At the HSE06 level, YNd2Li3Se6 [C2/m] (remark: 4f levels left out) shows a calculated bandgap energy of 2.21 eV. At the HSE06 level, Rb2LiMnBr6 [P-3m1] shows a calculated bandgap energy of 0.00 eV. At the GW (G0W0 from r2SCAN) level, HfNCl [R-3m] shows a calculated bandgap energy of 3.57 eV. Experiment gives HfNCl (R-3m) a band gap of 3.5 eV (β, indirect, approximate). According to HSE06, SnAuPdRh [F-43m] has a calculated bandgap energy of 0.00 eV. According to HSE06, Zn3CaF8 [Cm] has a calculated bandgap energy of 6.41 eV. At the HSE06 level, CoNiGeO4 [Imma] shows a calculated bandgap energy of 3.28 eV. At the r2SCAN+rVV10 level, GdCsTeSe [P63mc] shows a calculated bandgap energy of 1.70 eV. At the r2SCAN level, SnWTi6 [Amm2] shows a calculated bandgap energy of 0.00 eV. According to HSE06, In2CrPuO8 [Cmmm] has a calculated bandgap energy of 1.71 eV. According to HSE06, Tl3PS4 [Pnma] has a calculated bandgap energy of 2.63 eV. As measured, Tl3PS4 (Pnma) has a band gap of 2.2 eV (from P K emission and absorption edges, error 0.3 eV, X-ray emission and absorption). At the HSE06 level, CsH3 [Cmcm] shows a calculated bandgap energy of 3.90 eV. According to HSE06, C14H12Cl2CuN4S2 [P21] has a calculated bandgap energy of 2.44 eV. According to r2SCAN, CuVTi2 [P4/mmm] has a calculated bandgap energy of 0.00 eV. At the r2SCAN level, ScAgNa2F6 [R3] shows a calculated bandgap energy of 3.70 eV. At the HSE06 level, Ta3PuCs2O12 [R-3m] shows a calculated bandgap energy of 2.37 eV. At the HSE06 level, U2MnCo3Si4 [P-4m2] shows a calculated bandgap energy of 0.00 eV. At the HSE06 level, Ni5ZnSe8 [F-43m] shows a calculated bandgap energy of 0.00 eV. At the HSE06 level, C15H16O2S2 [P-1] shows a calculated bandgap energy of 4.13 eV. According to HSE06, MnPb2LiO6 [R3] has a calculated bandgap energy of 0.00 eV. At the HSE06 level, SnHf4S8 [R-3m] shows a calculated bandgap energy of 0.00 eV. At the r2SCAN level, Pt9VHf2 [P4/mmm] shows a calculated bandgap energy of 0.00 eV. At the HSE06 level, Ca4SbNSe [Cmcm] shows a calculated bandgap energy of 1.56 eV. At the HSE06 level, K2ZrS3 [Cmcm] shows a calculated bandgap energy of 2.49 eV. According to HSE06, PtBa5Se4 [I4/mmm] has a calculated bandgap energy of 1.88 eV.